Simulation summary

With DFT (PBE), we obtain for ordered Hg0.5Zn0.5S in P3m1, no. 156 (+2% uniaxial strain parallel to [11-20]) a lattice constant a of 4.018 Å, a lattice constant c of 20.00 Å, a density of 5.800 g/cm³, a mean distance to the nearest neighbour of 2.445 Å, a shortest distance from S to its first shell of neighbours of 2.351 Å and a longest distance from S to its first shell of neighbours of 2.568 Å.
With DFT (PBE), we obtain for ordered Zr0.5Ti0.5Ge in Pmmn, no. 59 a lattice constant a of 3.829 Å, a lattice constant b of 7.536 Å, a lattice constant c of 4.948 Å, a density of 6.614 g/cm³ and a mean distance to the nearest neighbour of 2.673 Å.
Calculations on Co2PdPtCu4 in P4mm, no. 99 (under an applied pressure of 15 GPa) with DFT (PBE) yield a lattice constant a of 2.628 Å, a lattice constant c of 13.66 Å, a density of 11.86 g/cm³, a mean distance to the nearest neighbour of 2.484 Å, a shortest distance from Pd to its first shell of neighbours of 2.556 Å and a longest distance from Pd to its first shell of neighbours of 2.628 Å.
With r2SCAN+D3(BJ), we obtain for Sb2STe2 in Cm, no. 8 (under an applied pressure of 3 GPa) a lattice constant a of 14.51 Å, a lattice constant b of 4.046 Å, a lattice constant c of 9.460 Å, a density of 6.361 g/cm³, a mean distance to the nearest neighbour of 2.709 Å and a shortest distance from Sb to its first shell of neighbours of 2.469 Å.
In the lab, Li (Im-3m) shows a = 3.509 Å (bcc, 293 K) and a density of 0.542 g/cm³ (300 K). With DFT (PBEsol), we obtain for Li in Im-3m, no. 229 (remark: doubtful: the k-mesh, or the interpolation on it, may be too coarse) a lattice constant a of 3.437 Å, a density of 0.568 g/cm³, a mean distance to the nearest neighbour of 2.976 Å and a shortest distance from Li to another atom of 2.976 Å.
With DFT (PBE), we obtain for Li3MnGe4 in P-1, no. 2 a lattice constant a of 5.189 Å, a lattice constant b of 7.022 Å and a lattice constant c of 8.152 Å.
Calculations on HfTi2N3 in C2/m (-1.5% biaxial strain in the (001) plane) with DFT (PBEsol) yield a lattice constant a of 13.10 Å, a lattice constant b of 3.012 Å, a lattice constant c of 6.142 Å, a density of 8.878 g/cm³, a mean distance to the nearest neighbour of 2.090 Å and a shortest distance from Ti to its first shell of neighbours of 2.034 Å.
With DFT (PBEsol), we obtain for ZrRuCo5Ge6 in Cmm2, no. 35 a lattice constant a of 4.975 Å, a lattice constant b of 8.903 Å, a lattice constant c of 7.715 Å, a density of 8.967 g/cm³ and a mean distance to the nearest neighbour of 2.426 Å.
With DFT (PBE), we obtain for GdFePt in Imma, no. 74 ((001) biaxial strain, ε = -1.2%) a lattice constant a of 5.026 Å, a lattice constant b of 5.504 Å, a lattice constant c of 7.678 Å, a density of 12.76 g/cm³, a mean distance to the nearest neighbour of 2.733 Å and a shortest distance from Gd to its first shell of neighbours of 3.012 Å.
Calculations on Mn5Ga3Pb2 in Cmcm with DFT (PBE) yield a lattice constant a of 4.455 Å, a lattice constant b of 12.99 Å and a lattice constant c of 11.74 Å.
Calculations on TiMoCSi in R3m, no. 160 with r2SCAN meta-GGA yield a lattice constant a of 3.074 Å, a lattice constant c of 19.14 Å, a density of 5.850 g/cm³ and a mean distance to the nearest neighbour of 2.245 Å.
With PBE+U, we obtain for Fe2SeO6 in P321, no. 150 a lattice constant a of 8.402 Å and a lattice constant c of 4.597 Å.
With PBE+D3(BJ), we obtain for BiVS4 in P-6m2, no. 187 (+2.4% uniaxial strain parallel to [1-100]) a lattice constant a of 3.474 Å, a lattice constant c of 11.66 Å, a density of 5.362 g/cm³, a mean distance to the nearest neighbour of 2.566 Å, a shortest distance from S to its first shell of neighbours of 2.420 Å and a longest distance from S to its first shell of neighbours of 2.721 Å.
In experiments on Cu2Sb (P4/nmm), a = 3.97, c = 6.07 Å (γ (C38)) and the density is 8.339 g/cm³. With DFT (PBE), we obtain for cuprostibite (Cu2Sb) a lattice constant a of 4.035 Å, a lattice constant c of 6.150 Å, a density of 8.255 g/cm³ and a mean distance to the nearest neighbour of 2.620 Å.
With DFT (PBE), we obtain for CdZnO2 in P3m1 (+3% biaxial strain in the (0001) plane) a lattice constant a of 3.533 Å, a lattice constant c of 5.511 Å, a density of 5.847 g/cm³, a mean distance to the nearest neighbour of 2.060 Å, a shortest distance from Cd to its first shell of neighbours of 2.186 Å and a longest distance from Cd to its first shell of neighbours of 2.242 Å.
Calculations on SnHfO4 in P-421m, no. 113 (+1.5% uniaxial strain parallel to [110]) with r2SCAN meta-GGA yield a lattice constant a of 4.832 Å, a lattice constant c of 6.391 Å, a density of 8.040 g/cm³, a mean distance to the nearest neighbour of 2.076 Å, a shortest distance from O to its first shell of neighbours of 2.063 Å and a longest distance from O to its first shell of neighbours of 2.098 Å.
When SiO2 (P6222) is measured, a = 4.999, c = 5.457 Å (high quartz). With DFT (PBEsol), we obtain for SiO2 in P6222, no. 180 (remark: doubtful) a lattice constant a of 5.107 Å.
Calculations on EuCaMn4P4 in P2/m, no. 10 ((001) biaxial strain, ε = +1.6%) with DFT (PBE) yield a lattice constant a of 6.684 Å, a lattice constant b of 3.862 Å, a lattice constant c of 6.738 Å, a density of 5.115 g/cm³, a mean distance to the nearest neighbour of 2.398 Å and a shortest distance from Ca to its first shell of neighbours of 2.916 Å.
Calculations on KNi2PBr in I4mm, no. 107 (under an applied pressure of 3 GPa) with DFT (PBE) yield a lattice constant a of 3.623 Å, a lattice constant c of 14.63 Å, a density of 4.623 g/cm³, a mean distance to the nearest neighbour of 2.511 Å, a shortest distance from Ni to its first shell of neighbours of 2.178 Å and a longest distance from Ni to its first shell of neighbours of 2.178 Å.
With DFT (PBE), we obtain for Ti3W2VN6 in Amm2, no. 38 (under an applied pressure of 4 GPa) a lattice constant a of 5.330 Å, a lattice constant b of 2.872 Å, a lattice constant c of 14.91 Å, a density of 9.401 g/cm³, a mean distance to the nearest neighbour of 2.107 Å and a shortest distance from N to its first shell of neighbours of 2.087 Å.
Calculations on ZrSnSe4 in P-4m2, no. 115 with DFT (PBEsol) yield a lattice constant a of 4.576 Å, a lattice constant c of 6.993 Å, a density of 5.964 g/cm³ and a mean distance to the nearest neighbour of 2.657 Å.
Calculations on WMoS2Se2 in P3m1 (+3% biaxial strain in the (0001) plane) with PBE+D3(BJ) yield a lattice constant a of 3.311 Å, a lattice constant c of 12.31 Å, a density of 7.133 g/cm³, a mean distance to the nearest neighbour of 2.470 Å, a shortest distance from W to its first shell of neighbours of 2.434 Å and a longest distance from W to its first shell of neighbours of 2.549 Å.
With DFT (PBEsol), we obtain for TaTiN2 in P-6 (-0.75% biaxial strain in the (0001) plane) a lattice constant a of 5.074 Å, a lattice constant c of 5.692 Å, a density of 10.08 g/cm³, a mean distance to the nearest neighbour of 2.046 Å, a shortest distance from Ti to its first shell of neighbours of 2.097 Å and a longest distance from Ti to its first shell of neighbours of 2.112 Å.
Calculations on Ti3Ni3B in Fd-3m with DFT (PBE) yield a lattice constant a of 11.26 Å.